Simulation summary

r2SCAN+rVV10 run on rearranged form of fluorinated α-Al2O3(1-102), with terminal F and bridging F, after adsorbing 4.9 HF per nm², A = 1.22 nm² per surface cell (remark: a rebuilt layer, which a real surface needn't reach; from a provisional projection) finished: ICOHP(F-Al), mean for added F bonded to 2 Al = -4.94 eV, avg. F-Al bond order from ICOBI, added F on 2 Al = 0.36